First-principles data

Within PET-OMat-S (machine-learned potential), Sn3Ge3Si2 in P3m1 is found to have a volume per atom of 27 A^3/atom.

Within r2SCAN, MoNi in P4/mmm is found to have a net magnetic moment μ of 0.1 μB per atom.

Hf2N2O in C2/c (under biaxial strain of -3% in the (001) plane) was studied in r2SCAN, where its longest O bond length in the first coordination shell equals 2.291 Å and its lattice strain perpendicular to the (001) planes equals 2.795 %.

Within PBE, Ag5Hg in P3m1 is found to have a formation energy per atom of 0.0 eV atom⁻¹.

Within PET-OMAD-S (machine-learned potential), Hg2InVAs4 in I-4 is found to have a bulk modulus K of 61 GPa.

Within PBE, cubic barium zirconium oxide (under biaxial strain of +2% in the (111) plane, other dimensions fixed) is found to have an average nearest-neighbor distance ⟨d_NN⟩ of 2.314 Å, a minimum distance from Zr to its nearest neighbors of 2.140 Å and a longest Zr bond length in the first coordination shell of 2.140 Å.

Within PBEsol, CdSb2 in P21/m is found to have an average distance from the Cd site to its 6 nearest neighbors of 2.991 Å.

Ba2SrO3 in P-3m1 (at 3 GPa) was studied in HSE06@PBE, where its computed minimum vertical band gap equals 3.860 eV.